{"formula": "monoclinic V5Cr5Ge6", "sg": "Cm, #8", "xc": "r2SCAN meta-GGA", "unscreened plasma frequency [eV]": 1.45, "Fermi-surface rms average of vF [×10⁵ m/s]": 1.49, "ρ0 × λ [×10⁻¹⁶ Ω m²]": 37.2, "lowest Drude plasma frequency [eV]": 1.26, "maximum plasma frequency [eV]": 1.65, "ρ0λ along the best axis [×10⁻¹⁶ Ω m²]": 30.8}
{"formula": "V6Cr5Si", "sg": "Immm", "xc": "r2SCAN meta-GGA", "unscreened plasma frequency [eV]": 3.47, "Fermi-surface rms average of vF [×10⁵ m/s]": 2.83, "ρ0 × λ [×10⁻¹⁶ Ω m²]": 12.3, "lowest Drude plasma frequency [eV]": 3.11, "maximum plasma frequency [eV]": 4.02, "ρ0λ along the best axis [×10⁻¹⁶ Ω m²]": 9.23}
{"formula": "trigonal Ni2Te", "sg": "P-3m1, #164", "xc": "r2SCAN+rVV10", "unscreened plasma frequency [eV]": 3.81, "Fermi-surface rms average of vF [×10⁵ m/s]": 3.96, "ρ0 × λ [×10⁻¹⁶ Ω m²]": 14.2, "lowest Drude plasma frequency [eV]": 1.45, "maximum plasma frequency [eV]": 4.56, "ρ0λ along the best axis [×10⁻¹⁶ Ω m²]": 10.1}
{"formula": "tetragonal Ba5Ge3", "sg": "P4/ncc, #130", "xc": "r2SCAN meta-GGA", "unscreened plasma frequency [eV]": 0.74, "Fermi-surface rms average of vF [×10⁵ m/s]": 2.36, "ρ0 × λ [×10⁻¹⁶ Ω m²]": 218, "lowest Drude plasma frequency [eV]": 0.62, "maximum plasma frequency [eV]": 0.80, "ρ0λ along the best axis [×10⁻¹⁶ Ω m²]": 194}